{"compound": "Ta19.4Si7.4La4O69.2 glass", "method": "r2SCAN+rVV10", "remark": "a learned potential made the glass", "gravimetric density [g/cm³]": 6.419, "E-modulus [GPa]": 80.7, "mean coordination of the cations": 5.49, "avg. bond length [Å]": 1.999, "formation energy relative to the pure elements [eV atom⁻¹]": -3.11}